HSE06 gives C at the N position paired with an O interstitial defect (C_N–O_i) in β-N4Si3 (space group P63/m) (charge +2, spin 1/2, on the N site with 3 Si at a mean 1.73 Å, about C1 symmetry, nucleus: Si with 3 N at 1.67 to 1.70 Å and 1 O at 1.78 Å, 2.62 Å from the atom with the most spin) (remark: the isotropic part lacks core polarization) a ²⁹Si Fermi contact term of -31.3 MHz and an anisotropic ²⁹Si hyperfine constant b (A∥ = a + 2b) of -2.76 MHz.
PBEsol on HSE06 geometries predicts that W at the Si position (WSi) in 4H-CSi (4H polytype, charge -1, spin 3/2, on the hexagonal site of Si, about C3v symmetry, nucleus: Si with 4 C at 1.85 to 1.90 Å, 3.11 Å from the atom with the most spin, mean of 6 alike) (remark: a mean over unlike nuclei or directions; the isotropic part lacks core polarization) has a ²⁹Si Fermi contact term of -17.1 MHz and an anisotropic ²⁹Si hyperfine constant b (A∥ = a + 2b) of -0.83 MHz.
DD-PBE0 on HSE06 geometries gives a Zr interstitial defect (Zr_i) in diamond cubic Si (space group Fd-3m) (charge +1, spin 3/2, about Td symmetry, nucleus: Si with 4 Si at 2.34 to 2.47 Å and 1 Zr at 2.81 Å, 2.81 Å from the atom with the most spin, mean of 6 alike) (remark: the isotropic part lacks core polarization) a ²⁹Si Fermi contact term of 0.24 MHz and an anisotropic ²⁹Si hyperfine constant b (A∥ = a + 2b) of -3.92 MHz.